Crystal & Symmetry & Method & Mean distance between the phosphorus site and the 2 closest atoms [Å] \\
\hline
Sc4Ga3PN8 & Pm & PBE & 1.713 \\